Compound; System; Theory; Remark; Result
Zn at the Σ7 (321)[-111] symmetric tilt grain boundary in bcc Mo; solute replacing Mo at 0.8 Å from the GB plane, coverage of 1 atom per 0.93 nm²; DFT-r2SCAN; this method missed its lab check; segregation energy relative to a substitutional site in bulk Mo (negative = favorable segregation) -0.33 eV
W segregated to the coincidence interface between Mo(110) and Si-terminated 3C-SiC(111); solute coverage 1 atom per 0.84 nm², 6:5 coincidence cell, 19.5° rotation, SiC strained 2.3% and 0.2%; RPBE; "not checked against measurements; an idealized interface, with no sites tried inside the SiC"; ΔE_seg for the most stable segregation site, bulk Mo substitutional reference (negative = attractive) 0.00 eV